Ge (Fd-3m) with As on 3.12% of the Ge sites (1.4×10²¹ cm⁻³) (periodic array of neutral dopants, at the undoped r2SCAN lattice, no spin-orbit coupling, conduction band edge taken at L) was studied in DFT-r2SCAN (remark: not checked against measurements), where its conduction valley offset ΔEΓ from the band edge (undoped host) equals -0.062 eV, its Gamma-valley energy shift with respect to the CB edge due to doping equals -0.112 eV, its undoped-host conduction valley offset from the CBM at 0.81 along Γ→X equals 0.346 eV and its change with doping in the height above the conduction band edge of the valley lying 0.81 of the way from Γ to X equals 0.018 eV.
Ge (Fd-3m) with Sn on 3.12% of the Ge sites (1.4×10²¹ cm⁻³) (periodic array of neutral dopants, at the undoped r2SCAN lattice, no spin-orbit coupling, conduction band edge taken at L) was studied in TASK on r2SCAN geometries (remark: not checked against measurements), where its conduction valley offset ΔEΓ from the band edge (undoped host) equals -0.077 eV, its Gamma-valley energy shift with respect to the CB edge due to doping equals 0.023 eV, its undoped-host conduction valley offset from the CBM at 0.81 along Γ→X equals 0.439 eV and its change with doping in the height above the conduction band edge of the valley lying 0.81 of the way from Γ to X equals -0.039 eV.
Within LAK on r2SCAN geometries, Pb-substituted Ge (Fd-3m, dopant site fraction 3.12%, dopant density 1.4×10²¹ cm⁻³) (neutral dopants in a periodic supercell, undoped r2SCAN lattice parameters, without SOC, CBM taken at L) (remark: not checked against measurements) is found to have a conduction valley offset ΔEΓ from the band edge (undoped host) of 0.032 eV, a Gamma-valley energy shift with respect to the CB edge due to doping of 0.006 eV, an undoped-host conduction valley offset from the CBM at 0.81 along Γ→X of 0.301 eV and a change with doping in the height above the conduction band edge of the valley lying 0.81 of the way from Γ to X of 0.004 eV.
Ge:Bi (Fd-3m, [Bi] = 3.4×10²⁰ cm⁻³, 0.781% of Ge sites) (neutral dopants in a periodic supercell, undoped r2SCAN lattice parameters, without SOC, CBM taken at L) was studied in LAK on r2SCAN geometries (remark: not checked against measurements), where its conduction valley offset ΔEΓ from the band edge (undoped host) equals 0.032 eV, its Gamma-valley energy shift with respect to the CB edge due to doping equals 0.007 eV, its undoped-host conduction valley offset from the CBM at 0.81 along Γ→X equals 0.300 eV and its change with doping in the height above the conduction band edge of the valley lying 0.81 of the way from Γ to X equals 0.003 eV.
Within TASK on r2SCAN geometries, Ge:P (Fd-3m, [P] = 3.4×10²⁰ cm⁻³, 0.781% of Ge sites) (neutral dopants in a periodic supercell, undoped r2SCAN lattice parameters, without SOC, CBM taken at L) (remark: not checked against measurements) is found to have a conduction valley offset ΔEΓ from the band edge (undoped host) of -0.077 eV, a Gamma-valley energy shift with respect to the CB edge due to doping of -0.011 eV, an undoped-host conduction valley offset from the CBM at 0.81 along Γ→X of 0.439 eV and a change with doping in the height above the conduction band edge of the valley lying 0.81 of the way from Γ to X of -0.006 eV.
Within LAK on r2SCAN geometries, Ge:B (Fd-3m, [B] = 6.8×10²⁰ cm⁻³, 1.56% of Ge sites) (neutral dopants in a periodic supercell, undoped r2SCAN lattice parameters, without SOC, CBM taken at L) (remark: not checked against measurements) is found to have a conduction valley offset ΔEΓ from the band edge (undoped host) of 0.032 eV, a Gamma-valley energy shift with respect to the CB edge due to doping of -0.013 eV, an undoped-host conduction valley offset from the CBM at 0.81 along Γ→X of 0.301 eV and a change with doping in the height above the conduction band edge of the valley lying 0.81 of the way from Γ to X of 0.016 eV.
Ge:Sb (Fd-3m, [Sb] = 3.4×10²⁰ cm⁻³, 0.781% of Ge sites) (neutral dopants in a periodic supercell, undoped r2SCAN lattice parameters, without SOC, CBM taken at L) was studied in LAK on r2SCAN geometries (remark: not checked against measurements), where its conduction valley offset ΔEΓ from the band edge (undoped host) equals 0.032 eV, its Gamma-valley energy shift with respect to the CB edge due to doping equals 0.009 eV, its undoped-host conduction valley offset from the CBM at 0.81 along Γ→X equals 0.300 eV and its change with doping in the height above the conduction band edge of the valley lying 0.81 of the way from Γ to X equals -0.007 eV.
Within HSE06 on r2SCAN geometries, Ge:B (Fd-3m, [B] = 8.1×10²⁰ cm⁻³, 1.85% of Ge sites) (neutral dopants in a periodic supercell, undoped r2SCAN lattice parameters, without SOC, CBM taken at L) (remark: not checked against measurements) is found to have a conduction valley offset ΔEΓ from the band edge (undoped host) of -0.035 eV, a Gamma-valley energy shift with respect to the CB edge due to doping of -0.006 eV, an undoped-host conduction valley offset from the CBM at 0.81 along Γ→X of 0.318 eV and a change with doping in the height above the conduction band edge of the valley lying 0.81 of the way from Γ to X of 0.007 eV.
Within LAK on r2SCAN geometries, Ge:As (Fd-3m, [As] = 2.0×10²⁰ cm⁻³, 0.463% of Ge sites) (neutral dopants in a periodic supercell, undoped r2SCAN lattice parameters, without SOC, CBM taken at L) (remark: not checked against measurements) is found to have a conduction valley offset ΔEΓ from the band edge (undoped host) of 0.032 eV, a Gamma-valley energy shift with respect to the CB edge due to doping of -0.071 eV, an undoped-host conduction valley offset from the CBM at 0.81 along Γ→X of 0.301 eV and a change with doping in the height above the conduction band edge of the valley lying 0.81 of the way from Γ to X of 0.003 eV.
Within TASK on r2SCAN geometries, Ge:P (Fd-3m, [P] = 8.1×10²⁰ cm⁻³, 1.85% of Ge sites) (neutral dopants in a periodic supercell, undoped r2SCAN lattice parameters, without SOC, CBM taken at L) (remark: not checked against measurements) is found to have a conduction valley offset ΔEΓ from the band edge (undoped host) of -0.077 eV, an undoped-host conduction valley offset from the CBM at 0.81 along Γ→X of 0.439 eV and a change with doping in the height above the conduction band edge of the valley lying 0.81 of the way from Γ to X of 0.031 eV.
Ge:In (Fd-3m, [In] = 8.1×10²⁰ cm⁻³, 1.85% of Ge sites) (neutral dopants in a periodic supercell, undoped r2SCAN lattice parameters, without SOC, CBM taken at L) was studied in LAK on r2SCAN geometries (remark: not checked against measurements), where its conduction valley offset ΔEΓ from the band edge (undoped host) equals 0.032 eV, its Gamma-valley energy shift with respect to the CB edge due to doping equals -0.005 eV, its undoped-host conduction valley offset from the CBM at 0.81 along Γ→X equals 0.300 eV and its change with doping in the height above the conduction band edge of the valley lying 0.81 of the way from Γ to X equals -0.013 eV.
Within LAK on r2SCAN geometries, Ge (Fd-3m) with Bi on 1.56% of the Ge sites (6.8×10²⁰ cm⁻³) (periodic array of neutral dopants, at the undoped r2SCAN lattice, no spin-orbit coupling, conduction band edge taken at L) (remark: not checked against measurements) is found to have a conduction valley offset ΔEΓ from the band edge (undoped host) of 0.032 eV, a Gamma-valley energy shift with respect to the CB edge due to doping of 0.012 eV, an undoped-host conduction valley offset from the CBM at 0.81 along Γ→X of 0.301 eV and a change with doping in the height above the conduction band edge of the valley lying 0.81 of the way from Γ to X of -0.002 eV.
Within LAK on r2SCAN geometries, Si-substituted Ge (Fd-3m, dopant site fraction 3.12%, dopant density 1.4×10²¹ cm⁻³) (neutral dopants in a periodic supercell, undoped r2SCAN lattice parameters, without SOC, CBM taken at L) (remark: not checked against measurements) is found to have a conduction valley offset ΔEΓ from the band edge (undoped host) of 0.032 eV, a Gamma-valley energy shift with respect to the CB edge due to doping of 0.037 eV, an undoped-host conduction valley offset from the CBM at 0.81 along Γ→X of 0.301 eV and a change with doping in the height above the conduction band edge of the valley lying 0.81 of the way from Γ to X of -0.025 eV.
Ge (Fd-3m) with Al on 1.56% of the Ge sites (6.8×10²⁰ cm⁻³) (periodic array of neutral dopants, at the undoped r2SCAN lattice, no spin-orbit coupling, conduction band edge taken at L) was studied in HSE06 on r2SCAN geometries (remark: not checked against measurements), where its conduction valley offset ΔEΓ from the band edge (undoped host) equals -0.042 eV, its Gamma-valley energy shift with respect to the CB edge due to doping equals 0.032 eV, its undoped-host conduction valley offset from the CBM at 0.81 along Γ→X equals 0.322 eV and its change with doping in the height above the conduction band edge of the valley lying 0.81 of the way from Γ to X equals -0.021 eV.